gas-phase ion-pair formation e⁻ + LaEt2(NH2) → LaEt2⁺ + NH2⁻ + e⁻
functional: r2SCAN-D4//ωB97X-D3(BJ)
remark: not checked against measurements
thermodynamic threshold energy at 0 K: 7.97 eV

the gas-phase dissociative ionization e⁻ + Ni(CO)2(NCMe) → Ni(CO)(NCMe)⁺ + CO + 2 e⁻, NCMe: acetonitrile
functional: ωB97M-V//ωB97X-D3(BJ)
remark: not checked against measurements; unsure, as CCSD(T) disagrees
thermodynamic threshold energy at 0 K: 7.06 eV

gas-phase dissociative ionization e⁻ + PdCl2(cod) → PdCl(cod)⁺ + Cl + 2 e⁻, cod: 1,5-cyclooctadiene
functional: r2SCAN-D4//ωB97X-D3(BJ)
remark: not checked against measurements
thermodynamic threshold energy at 0 K: 10.01 eV

the gas-phase dissociative ionization e⁻ + AlMe2(CH2tBu) → AlMe(CH2tBu)⁺ + CH3 + 2 e⁻
functional: CCSD(T)//ωB97X-D3(BJ)
remark: not checked against measurements
thermodynamic threshold energy at 0 K: 9.31 eV

dissociative electron ionisation of isolated Cr(CO)<sub>4</sub>(NH<sub>3</sub>) (products: Cr(CO)<sub>3</sub>(NH<sub>3</sub>), CO⁺, 2 e⁻)
functional: B2GP-PLYP-D3(BJ)//ωB97X-D3(BJ)
remark: not checked against measurements
thermodynamic threshold energy at 0 K: 15.77 eV

the gas-phase dissociative ionization e⁻ + FeCpMe(CO)2 → FeCp(CO)2 + CH3⁺ + 2 e⁻
functional: PBE0-D3(BJ)//ωB97X-D3(BJ)
remark: not checked against measurements
thermodynamic threshold energy at 0 K: 11.68 eV

gas-phase dissociative electron attachment e⁻ + Te(OH)(OtBu) → Te(OH) + OtBu⁻
functional: ωB97M-V//ωB97X-D3(BJ)
remark: not checked against measurements
thermodynamic threshold energy at 0 K: 0.64 eV

gas-phase ion-pair formation e⁻ + W(O)Et4 → WEt4⁺ (rearranged) + O⁻ + e⁻
functional: ωB97M-V//ωB97X-D3(BJ)
remark: not checked against measurements
thermodynamic threshold energy at 0 K: 10.98 eV

reaction La(NCO)<sub>3</sub>(g) + e⁻ → La(NCO)<sub>2</sub>⁺(g) + NCO⁻(g) + e⁻
functional: ωB97M-V//ωB97X-D3(BJ)
remark: not checked against measurements
thermodynamic threshold energy at 0 K: 7.45 eV

gas-phase dissociative ionization e⁻ + IrCp(CO)(thf) → IrCp(thf)⁺ + CO + 2 e⁻, thf: tetrahydrofuran
functional: PBE0-D3(BJ)//ωB97X-D3(BJ)
remark: not checked against measurements
thermodynamic threshold energy at 0 K: 8.29 eV

gas-phase ion-pair formation e⁻ + Y(NMe2)2(OH) → Y(NMe2)2⁺ + OH⁻ + e⁻
functional: ωB97M-V//ωB97X-D3(BJ)
remark: not checked against measurements
thermodynamic threshold energy at 0 K: 8.85 eV

the gas-phase dissociative ionization e⁻ + TiCl4(CO) → TiCl3(CO) + Cl⁺ + 2 e⁻
functional: CCSD(T)//ωB97X-D3(BJ)
remark: not checked against measurements; some of this molecule's thresholds have a large triples correction
thermodynamic threshold energy at 0 K: 16.34 eV